Calculated properties

With GW (G0W0@PBE), we obtain for tetragonal bismuth oxychloride (uniaxially strained by +2% along [001]) a calculated smallest direct gap of 3.925 eV. Measurements on unstrained BiOCl (P4/nmm) find a smallest direct gap of 3.5 eV (298 K, optical absorption).
Calculations on B$_{2}$NP in Cm, No. 8 with SevenNet-0+D3(BJ) (machine-learned potential) (remark: without LO-TO splitting) yield a top optical phonon of 1145 cm-1.